Relaxed structures from a DFT study of the etch step *RuCl2 + *Cl → RuCl3(g) (the Ru is an adatom, and takes Cl from the terrace) on Ru(10-10) with 1.1 Cl per nm² on its terrace

They can include metastable forms and reference structures, such as a clean host or a free molecule. Learned potentials proposed many of the starting structures, and made any amorphous part.

A slab (Cl3Ru65), relaxed in r2SCAN+rVV10 with the first 32 atoms held:
68
Lattice="10.788 0 0 -5.394 8.5036 0 0 0 22.5" pbc="T T F"
Ru 0 1.063 6
Ru 2.697 1.063 6
Ru 5.394 1.063 6
Ru 8.091 1.063 6
Ru -2.697 5.315 6
Ru 0 5.315 6
Ru 2.697 5.315 6
Ru 5.394 5.315 6
Ru -1.349 3.189 6.779
Ru 1.349 3.189 6.779
Ru 4.046 3.189 6.779
Ru 6.743 3.189 6.779
Ru -4.045 7.441 6.779
Ru -1.348 7.441 6.779
Ru 1.349 7.441 6.779
Ru 4.046 7.441 6.779
Ru 1.349 1.063 8.336
Ru 4.045 1.063 8.336
Ru 6.743 1.063 8.336
Ru 9.44 1.063 8.336
Ru -1.349 5.315 8.336
Ru 1.349 5.315 8.336
Ru 4.046 5.315 8.336
Ru 6.743 5.315 8.336
Ru 0 3.189 9.114
Ru 2.697 3.189 9.114
Ru 5.394 3.189 9.114
Ru 8.091 3.189 9.114
Ru -2.697 7.441 9.114
Ru 0 7.441 9.114
Ru 2.697 7.441 9.114
Ru 5.394 7.441 9.114
Ru 0.002 1.055 10.71
Ru 2.696 1.061 10.703
Ru 5.393 1.063 10.705
Ru 8.092 1.057 10.702
Ru -2.698 5.324 10.715
Ru -0.014 5.316 10.688
Ru 2.699 5.315 10.693
Ru 5.407 5.32 10.686
Ru -1.347 3.188 11.476
Ru 1.345 3.2 11.472
Ru 4.053 3.198 11.473
Ru 6.744 3.188 11.466
Ru -4.05 7.441 11.495
Ru -1.34 7.437 11.463
Ru 1.342 7.429 11.481
Ru 4.044 7.433 11.47
Ru 4.038 1.033 12.99
Ru 9.443 1.041 13.009
Ru 1.352 1.09 12.992
Ru 6.742 1.079 12.997
Ru -1.344 5.333 13.009
Ru 1.35 5.291 13.017
Ru 6.731 5.286 12.999
Ru 4.046 5.353 13.018
Ru -0.03 3.186 13.701
Ru 2.694 3.19 13.731
Ru 5.407 3.172 13.724
Ru 8.104 3.181 13.677
Ru -2.713 7.444 13.734
Ru 2.684 7.445 13.743
Ru 0.003 7.458 13.732
Ru 5.43 7.45 13.771
Ru 2.7 5.306 15.19
Cl -4.003 7.447 15.747
Cl 4.041 3.444 15.802
Cl 1.37 7.179 15.814

A slab (Cl3Ru65), relaxed in r2SCAN+rVV10 with the first 32 atoms held:
68
Lattice="10.788 0 0 -5.394 8.5036 0 0 0 22.5" pbc="T T F"
Ru 0 1.063 6
Ru 2.697 1.063 6
Ru 5.394 1.063 6
Ru 8.091 1.063 6
Ru -2.697 5.315 6
Ru 0 5.315 6
Ru 2.697 5.315 6
Ru 5.394 5.315 6
Ru -1.349 3.189 6.779
Ru 1.349 3.189 6.779
Ru 4.046 3.189 6.779
Ru 6.743 3.189 6.779
Ru -4.045 7.441 6.779
Ru -1.348 7.441 6.779
Ru 1.349 7.441 6.779
Ru 4.046 7.441 6.779
Ru 1.349 1.063 8.336
Ru 4.045 1.063 8.336
Ru 6.743 1.063 8.336
Ru 9.44 1.063 8.336
Ru -1.349 5.315 8.336
Ru 1.349 5.315 8.336
Ru 4.046 5.315 8.336
Ru 6.743 5.315 8.336
Ru 0 3.189 9.114
Ru 2.697 3.189 9.114
Ru 5.394 3.189 9.114
Ru 8.091 3.189 9.114
Ru -2.697 7.441 9.114
Ru 0 7.441 9.114
Ru 2.697 7.441 9.114
Ru 5.394 7.441 9.114
Ru -0.001 1.063 10.705
Ru 2.698 1.069 10.702
Ru 5.396 1.071 10.71
Ru 8.09 1.065 10.704
Ru -2.697 5.306 10.714
Ru -0.014 5.313 10.688
Ru 2.699 5.314 10.693
Ru 5.406 5.31 10.685
Ru -1.34 3.193 11.465
Ru 1.342 3.2 11.481
Ru 4.044 3.197 11.47
Ru 6.739 3.19 11.494
Ru -4.044 7.442 11.466
Ru -1.347 7.442 11.477
Ru 1.344 7.43 11.473
Ru 4.054 7.432 11.473
Ru 1.349 1.048 12.997
Ru 6.747 1.038 12.992
Ru 4.049 1.085 13.009
Ru 9.432 1.093 12.991
Ru -1.342 5.295 13.009
Ru 1.351 5.337 13.018
Ru 4.046 5.276 13.018
Ru 6.732 5.343 12.999
Ru 0.004 3.169 13.737
Ru 2.686 3.184 13.742
Ru 8.075 3.184 13.738
Ru -2.683 7.446 13.678
Ru -0.03 7.443 13.7
Ru 2.695 7.439 13.729
Ru 5.406 7.457 13.723
Ru 5.428 3.18 13.768
Ru 2.703 5.325 15.191
Cl 6.774 3.226 15.747
Cl 1.371 3.455 15.814
Cl 4.033 7.199 15.801

A slab (Cl3Ru65), relaxed in r2SCAN+rVV10 with the first 32 atoms held:
68
Lattice="10.788 0 0 -5.394 8.5036 0 0 0 22.5" pbc="T T F"
Ru 0 1.063 6
Ru 2.697 1.063 6
Ru 5.394 1.063 6
Ru 8.091 1.063 6
Ru -2.697 5.315 6
Ru 0 5.315 6
Ru 2.697 5.315 6
Ru 5.394 5.315 6
Ru -1.349 3.189 6.779
Ru 1.349 3.189 6.779
Ru 4.046 3.189 6.779
Ru 6.743 3.189 6.779
Ru -4.045 7.441 6.779
Ru -1.348 7.441 6.779
Ru 1.349 7.441 6.779
Ru 4.046 7.441 6.779
Ru 1.349 1.063 8.336
Ru 4.045 1.063 8.336
Ru 6.743 1.063 8.336
Ru 9.44 1.063 8.336
Ru -1.349 5.315 8.336
Ru 1.349 5.315 8.336
Ru 4.046 5.315 8.336
Ru 6.743 5.315 8.336
Ru 0 3.189 9.114
Ru 2.697 3.189 9.114
Ru 5.394 3.189 9.114
Ru 8.091 3.189 9.114
Ru -2.697 7.441 9.114
Ru 0 7.441 9.114
Ru 2.697 7.441 9.114
Ru 5.394 7.441 9.114
Ru -0.001 1.063 10.703
Ru 2.698 1.068 10.702
Ru 5.395 1.07 10.708
Ru 8.09 1.065 10.702
Ru -2.698 5.306 10.714
Ru -0.016 5.313 10.683
Ru 2.698 5.314 10.691
Ru 5.407 5.309 10.681
Ru -1.339 3.192 11.469
Ru 1.34 3.2 11.481
Ru 4.046 3.198 11.47
Ru 6.739 3.188 11.493
Ru -4.047 7.442 11.469
Ru -1.347 7.442 11.476
Ru 1.343 7.429 11.47
Ru 4.054 7.431 11.474
Ru 1.346 1.048 12.992
Ru 6.745 1.037 12.989
Ru 4.049 1.082 13.005
Ru 9.436 1.09 12.986
Ru -1.344 5.297 13.002
Ru 1.346 5.337 13.009
Ru 4.05 5.281 13.009
Ru 6.732 5.343 12.99
Ru 0.01 3.172 13.745
Ru 2.683 3.186 13.737
Ru 8.073 3.186 13.738
Ru -2.685 7.444 13.682
Ru -0.026 7.439 13.706
Ru 2.697 7.439 13.728
Ru 5.401 7.457 13.733
Ru 5.426 3.18 13.764
Ru 2.7 5.323 15.176
Cl 6.772 3.208 15.749
Cl 1.41 3.357 15.842
Cl 4.001 7.276 15.827

A slab (Cl3Ru65), relaxed in r2SCAN+rVV10 with the first 32 atoms held:
68
Lattice="10.788 0 0 -5.394 8.5036 0 0 0 22.5" pbc="T T F"
Ru 0 1.063 6
Ru 2.697 1.063 6
Ru 5.394 1.063 6
Ru 8.091 1.063 6
Ru -2.697 5.315 6
Ru 0 5.315 6
Ru 2.697 5.315 6
Ru 5.394 5.315 6
Ru -1.349 3.189 6.779
Ru 1.349 3.189 6.779
Ru 4.046 3.189 6.779
Ru 6.743 3.189 6.779
Ru -4.045 7.441 6.779
Ru -1.348 7.441 6.779
Ru 1.349 7.441 6.779
Ru 4.046 7.441 6.779
Ru 1.349 1.063 8.336
Ru 4.045 1.063 8.336
Ru 6.743 1.063 8.336
Ru 9.44 1.063 8.336
Ru -1.349 5.315 8.336
Ru 1.349 5.315 8.336
Ru 4.046 5.315 8.336
Ru 6.743 5.315 8.336
Ru 0 3.189 9.114
Ru 2.697 3.189 9.114
Ru 5.394 3.189 9.114
Ru 8.091 3.189 9.114
Ru -2.697 7.441 9.114
Ru 0 7.441 9.114
Ru 2.697 7.441 9.114
Ru 5.394 7.441 9.114
Ru 0.002 1.055 10.708
Ru 2.697 1.061 10.702
Ru 5.393 1.062 10.703
Ru 8.092 1.058 10.702
Ru -2.698 5.323 10.714
Ru -0.015 5.316 10.683
Ru 2.699 5.316 10.691
Ru 5.408 5.32 10.681
Ru -1.346 3.187 11.476
Ru 1.343 3.201 11.47
Ru 4.054 3.199 11.473
Ru 6.741 3.188 11.469
Ru -4.049 7.442 11.493
Ru -1.339 7.438 11.468
Ru 1.341 7.43 11.481
Ru 4.046 7.432 11.472
Ru 4.042 1.037 12.985
Ru 9.443 1.045 13.005
Ru 1.351 1.089 12.988
Ru 6.74 1.078 12.992
Ru -1.344 5.333 13.002
Ru 1.347 5.292 13.008
Ru 4.051 5.349 13.009
Ru 6.732 5.288 12.992
Ru -0.026 3.189 13.706
Ru 2.697 3.19 13.727
Ru 5.4 3.171 13.732
Ru 8.103 3.186 13.682
Ru -2.714 7.442 13.736
Ru 2.682 7.443 13.737
Ru 0.01 7.456 13.743
Ru 5.426 7.445 13.767
Ru 2.7 5.306 15.177
Cl -4.007 7.486 15.749
Cl 4 3.35 15.825
Cl 1.405 7.269 15.841

A slab (Cl3Ru65, net moment 0.9 μB), relaxed in r2SCAN+rVV10 with the first 32 atoms held:
68
Lattice="10.788 0 0 -5.394 8.5036 0 0 0 22.5" pbc="T T F"
Ru 0 1.063 6
Ru 2.697 1.063 6
Ru 5.394 1.063 6
Ru 8.091 1.063 6
Ru -2.697 5.315 6
Ru 0 5.315 6
Ru 2.697 5.315 6
Ru 5.394 5.315 6
Ru -1.349 3.189 6.779
Ru 1.349 3.189 6.779
Ru 4.046 3.189 6.779
Ru 6.743 3.189 6.779
Ru -4.045 7.441 6.779
Ru -1.348 7.441 6.779
Ru 1.349 7.441 6.779
Ru 4.046 7.441 6.779
Ru 1.349 1.063 8.336
Ru 4.045 1.063 8.336
Ru 6.743 1.063 8.336
Ru 9.44 1.063 8.336
Ru -1.349 5.315 8.336
Ru 1.349 5.315 8.336
Ru 4.046 5.315 8.336
Ru 6.743 5.315 8.336
Ru 0 3.189 9.114
Ru 2.697 3.189 9.114
Ru 5.394 3.189 9.114
Ru 8.091 3.189 9.114
Ru -2.697 7.441 9.114
Ru 0 7.441 9.114
Ru 2.697 7.441 9.114
Ru 5.394 7.441 9.114
Ru -0.003 1.069 10.703
Ru 2.696 1.064 10.703
Ru 5.393 1.063 10.704
Ru 8.089 1.057 10.704
Ru -2.696 5.315 10.713
Ru -0.015 5.313 10.678
Ru 2.697 5.315 10.695
Ru 5.408 5.308 10.676
Ru -1.354 3.192 11.476
Ru 1.341 3.2 11.489
Ru 4.056 3.194 11.475
Ru 6.744 3.191 11.475
Ru -4.048 7.44 11.47
Ru -1.344 7.443 11.477
Ru 1.337 7.437 11.481
Ru 4.058 7.437 11.465
Ru 1.34 1.042 12.99
Ru 4.044 1.069 13
Ru 6.734 1.093 12.994
Ru 9.435 1.057 13.004
Ru -1.331 5.319 13.001
Ru 1.346 5.322 13.006
Ru 4.044 5.321 12.98
Ru 6.739 5.313 12.997
Ru -0.014 3.177 13.743
Ru 2.677 3.175 13.711
Ru 8.099 3.193 13.699
Ru -2.704 7.435 13.692
Ru 2.706 7.433 13.739
Ru 5.406 7.435 13.713
Ru -0.006 7.458 13.743
Ru 5.402 3.184 13.787
Ru 2.86 5.31 15.199
Cl 1.311 3.311 15.809
Cl 1.411 7.268 15.819
Cl 4.842 4.016 15.965

A slab (Cl3Ru65, net moment 2 μB), relaxed in r2SCAN+rVV10 with the first 32 atoms held:
68
Lattice="10.788 0 0 -5.394 8.5036 0 0 0 22.5" pbc="T T F"
Ru 0 1.063 6
Ru 2.697 1.063 6
Ru 5.394 1.063 6
Ru 8.091 1.063 6
Ru -2.697 5.315 6
Ru 0 5.315 6
Ru 2.697 5.315 6
Ru 5.394 5.315 6
Ru -1.349 3.189 6.779
Ru 1.349 3.189 6.779
Ru 4.046 3.189 6.779
Ru 6.743 3.189 6.779
Ru -4.045 7.441 6.779
Ru -1.348 7.441 6.779
Ru 1.349 7.441 6.779
Ru 4.046 7.441 6.779
Ru 1.349 1.063 8.336
Ru 4.045 1.063 8.336
Ru 6.743 1.063 8.336
Ru 9.44 1.063 8.336
Ru -1.349 5.315 8.336
Ru 1.349 5.315 8.336
Ru 4.046 5.315 8.336
Ru 6.743 5.315 8.336
Ru 0 3.189 9.114
Ru 2.697 3.189 9.114
Ru 5.394 3.189 9.114
Ru 8.091 3.189 9.114
Ru -2.697 7.441 9.114
Ru 0 7.441 9.114
Ru 2.697 7.441 9.114
Ru 5.394 7.441 9.114
Ru 0.001 1.062 10.7
Ru 2.699 1.06 10.703
Ru 5.394 1.071 10.704
Ru 8.089 1.06 10.705
Ru -2.685 5.318 10.679
Ru 0.002 5.315 10.715
Ru 2.683 5.319 10.677
Ru 5.391 5.315 10.699
Ru -1.354 3.185 11.476
Ru 1.349 3.189 11.468
Ru 4.036 3.194 11.476
Ru 6.751 3.194 11.482
Ru -4.039 7.425 11.488
Ru -1.342 7.432 11.473
Ru 1.346 7.439 11.475
Ru 4.036 7.437 11.476
Ru 4.05 1.041 12.987
Ru 1.354 1.081 12.987
Ru 6.74 1.051 13.008
Ru 9.444 1.056 12.999
Ru -1.37 5.316 13.006
Ru 1.359 5.308 12.996
Ru 4.034 5.33 12.984
Ru 6.741 5.282 13.031
Ru -0.014 3.198 13.688
Ru 2.693 3.173 13.727
Ru 5.393 3.204 13.747
Ru 8.118 3.172 13.712
Ru -0.006 7.433 13.699
Ru -2.683 7.452 13.74
Ru 5.418 7.461 13.7
Ru 2.691 7.463 13.781
Ru 5.266 5.355 15.204
Cl 4.096 3.234 15.815
Cl -4.008 7.287 15.821
Cl 3.225 6.715 15.972

A slab (Cl3Ru65, net moment 2 μB), relaxed in r2SCAN+rVV10 with the first 32 atoms held:
68
Lattice="10.788 0 0 -5.394 8.5036 0 0 0 22.5" pbc="T T F"
Ru 0 1.063 6
Ru 2.697 1.063 6
Ru 5.394 1.063 6
Ru 8.091 1.063 6
Ru -2.697 5.315 6
Ru 0 5.315 6
Ru 2.697 5.315 6
Ru 5.394 5.315 6
Ru -1.349 3.189 6.779
Ru 1.349 3.189 6.779
Ru 4.046 3.189 6.779
Ru 6.743 3.189 6.779
Ru -4.045 7.441 6.779
Ru -1.348 7.441 6.779
Ru 1.349 7.441 6.779
Ru 4.046 7.441 6.779
Ru 1.349 1.063 8.336
Ru 4.045 1.063 8.336
Ru 6.743 1.063 8.336
Ru 9.44 1.063 8.336
Ru -1.349 5.315 8.336
Ru 1.349 5.315 8.336
Ru 4.046 5.315 8.336
Ru 6.743 5.315 8.336
Ru 0 3.189 9.114
Ru 2.697 3.189 9.114
Ru 5.394 3.189 9.114
Ru 8.091 3.189 9.114
Ru -2.697 7.441 9.114
Ru 0 7.441 9.114
Ru 2.697 7.441 9.114
Ru 5.394 7.441 9.114
Ru 0 1.069 10.702
Ru 2.698 1.071 10.708
Ru 5.394 1.064 10.703
Ru 8.09 1.064 10.704
Ru -2.714 5.313 10.681
Ru 0.001 5.314 10.691
Ru 2.71 5.309 10.679
Ru 5.393 5.306 10.714
Ru -1.356 3.201 11.481
Ru 1.348 3.198 11.473
Ru 4.042 3.188 11.493
Ru 6.752 3.192 11.468
Ru -4.043 7.442 11.477
Ru -1.354 7.429 11.471
Ru 1.356 7.43 11.475
Ru 4.044 7.441 11.469
Ru 4.048 1.037 12.989
Ru 9.438 1.047 12.991
Ru 1.351 1.081 13.006
Ru 6.738 1.089 12.986
Ru -1.352 5.338 13.011
Ru 1.354 5.279 13.014
Ru 4.033 5.342 12.99
Ru 6.749 5.297 13.002
Ru -0.015 3.187 13.738
Ru 5.375 3.189 13.735
Ru 8.101 3.174 13.742
Ru -2.726 7.442 13.705
Ru 0.001 7.438 13.728
Ru 5.406 7.442 13.682
Ru 2.702 7.457 13.73
Ru 2.732 3.182 13.765
Ru -0.002 5.323 15.174
Cl 4.08 3.189 15.749
Cl -1.289 3.352 15.843
Cl 1.295 7.286 15.828
